DFT results

Ba<sub>2</sub>SrTi<sub>3</sub>O<sub>9</sub> [Cmmm] by PBEsol => longest distance from Ba to its first shell of neighbours 2.837 Å
CsBaSb<sub>4</sub> [Pm], (100) in-plane biaxial strain of +1% by PBE => longest distance from Ba to its first shell of neighbours 4.359 Å, strain normal to the (100) plane -0.790 %
Ba3ZrTi2O9 [Pmm2], at 6 GPa by r2SCAN => longest distance from Ba to its first shell of neighbours 2.948 Å, change in volume -3.741 %
BaPbZr<sub>2</sub>O<sub>6</sub> [Pmm2] by PBEsol => longest distance from Ba to its first shell of neighbours 3.135 Å
BaB<sub>2</sub>S<sub>4</sub> [Cc], (100) in-plane biaxial strain of -1.2% by PBEsol => longest distance from Ba to its first shell of neighbours 3.372 Å, strain normal to the (100) plane 1.293 %
barium monosilicide [Cmcm], under 0.5 GPa pressure by PBE => longest distance from Ba to its first shell of neighbours 4.200 Å, change in volume -1.477 %
Ba<sub>2</sub>TiPbO<sub>6</sub> [Amm2], (001) in-plane biaxial strain of -1.5% by r2SCAN => longest distance from Ba to its first shell of neighbours 3.007 Å, strain normal to the (001) plane 1.118 %
barium nickel fluoride [Cmc2<sub>1</sub>], [100] axis strained uniaxially by -1.5% by PBEsol => longest distance from Ba to its first shell of neighbours 2.776 Å, mean transverse strain 0.679 %
BaZrAl<sub>4</sub>Ge<sub>4</sub> [P2/m], (001) in-plane biaxial strain of -1% by PBE => longest distance from Ba to its first shell of neighbours 3.687 Å, strain normal to the (001) plane 1.241 %
Ba<sub>2</sub>SI<sub>2</sub> [Ibam], [010] axis strained uniaxially by -1.5% by PBE => longest distance from Ba to its first shell of neighbours 2.994 Å, mean transverse strain 0.668 %
BaCaGa<sub>2</sub>Bi<sub>2</sub> [P2/m], [100] axis strained uniaxially by -1.2% by PBEsol => longest distance from Ba to its first shell of neighbours 3.715 Å, mean transverse strain 0.219 %
Ba<sub>4</sub>GaTaO<sub>8</sub> [C2/m], [100] axis strained uniaxially by +1.2% by PBE => longest distance from Ba to its first shell of neighbours 3.017 Å, mean transverse strain -0.358 %
Ba<sub>3</sub>HfTi<sub>2</sub>O<sub>9</sub> [Cm], (001) in-plane biaxial strain of -1.5% by PBEsol => longest distance from Ba to its first shell of neighbours 2.907 Å, strain normal to the (001) plane 0.851 %
Ba2CaHf3O9 [Amm2], +2.4% uniaxial strain along [100] by PBE => longest distance from Ba to its first shell of neighbours 3.693 Å, mean transverse strain -0.486 %
BaSrZr2O6 [Imm2], -2% biaxial strain in the (010) plane by PBEsol => longest distance from Ba to its first shell of neighbours 3.148 Å, strain normal to the (010) plane 1.256 %
Ba<sub>2</sub>Bi<sub>2</sub>O<sub>2</sub>Se<sub>3</sub> [C2/m], [010] axis strained uniaxially by -1.5% by PBEsol => longest distance from Ba to its first shell of neighbours 2.625 Å, mean transverse strain 0.436 %
Ba<sub>4</sub>Ti<sub>3</sub>O<sub>10</sub> [Cmce], [010] axis strained uniaxially by -1.5% by PBEsol => longest distance from Ba to its first shell of neighbours 2.850 Å, mean transverse strain 0.298 %
BaPI [Cc], -1.2% biaxial strain in the (100) plane by PBEsol (remark: doubtful) => longest distance from Ba to its first shell of neighbours 3.485 Å
BaCoSO [Cmcm], (100) in-plane biaxial strain of -1% by PBE => longest distance from Ba to its first shell of neighbours 3.299 Å, strain normal to the (100) plane 0.665 %
BaNi<sub>2</sub>As<sub>2</sub> [C2/m], (001) in-plane biaxial strain of +1.2% by PBEsol => longest distance from Ba to its first shell of neighbours 4.162 Å, strain normal to the (001) plane -1.053 %
BST50 [Imm2], (001) in-plane biaxial strain of -0.75% by PBEsol => longest distance from Ba to its first shell of neighbours 2.874 Å, strain normal to the (001) plane 0.467 %
Ba<sub>2</sub>ScTaO<sub>6</sub> [Pmm2], [100] axis strained uniaxially by -1.5% by r2SCAN => longest distance from Ba to its first shell of neighbours 3.111 Å, mean transverse strain 0.425 %
Ba<sub>2</sub>Sr<sub>2</sub>Sn<sub>3</sub>Si<sub>5</sub> [Cm], (001) in-plane biaxial strain of -3% by r2SCAN => longest distance from Ba to its first shell of neighbours 3.547 Å, strain normal to the (001) plane 3.468 %
BaSrF<sub>2</sub>Cl<sub>2</sub> [Imma], [010] axis strained uniaxially by -1% by PBE => longest distance from Ba to its first shell of neighbours 2.673 Å, mean transverse strain 0.326 %
BaSrHfTiO<sub>6</sub> [Cm], [001] axis strained uniaxially by -1% by r2SCAN => longest distance from Ba to its first shell of neighbours 2.869 Å, mean transverse strain 0.250 %
orthorhombic barium chloride [Pnma], (100) in-plane biaxial strain of -0.75% by PBEsol => longest distance from Ba to its first shell of neighbours 3.504 Å, strain normal to the (100) plane 0.747 %
Ba<sub>4</sub>Mg<sub>2</sub>In<sub>2</sub>Si<sub>3</sub>Ge [Fmm2] by PBEsol => longest distance from Ba to its first shell of neighbours 3.651 Å
Ba<sub>2</sub>TiSnO<sub>6</sub> [Pmm2], (100) in-plane biaxial strain of -2.4% by PBE => longest distance from Ba to its first shell of neighbours 2.973 Å, strain normal to the (100) plane 1.684 %
BaTiO3 [Amm2], at 2.5 GPa by PBEsol => longest distance from Ba to its first shell of neighbours 2.876 Å, change in volume -1.843 %
BaCo<sub>2</sub>CN [Fmmm], (001) in-plane biaxial strain of -3% by PBEsol => longest distance from Ba to its first shell of neighbours 3.258 Å, strain normal to the (001) plane 2.149 %
BaCaTi<sub>2</sub>O<sub>6</sub> [Amm2], (001) in-plane biaxial strain of -1.5% by r2SCAN => longest distance from Ba to its first shell of neighbours 2.901 Å, strain normal to the (001) plane 0.994 %
Ba<sub>2</sub>YTaF<sub>12</sub> [C222] by PBEsol => longest distance from Ba to its first shell of neighbours 3.100 Å